DFT results

crystal, symmetry, case, functional, core-electron binding energy (CEBE) measured from the VB top [eV], binding energy shift ΔEB [eV], core-level binding energy shift due to initial-state effects [eV], final-state contribution to the CLS [eV]
ZnAlAsS, R3m, "sulfur 2p core state, reference: 2H-TaS2, in space group 194", DFT-r2SCAN, 161.76, 0.95, 0.30, 0.65
BaCa2MgSi2O8, P-3, "magnesium 2p core state, reference: magnesium, in space group 194", DFT-r2SCAN, 48.08, -1.42, -3.93, 2.51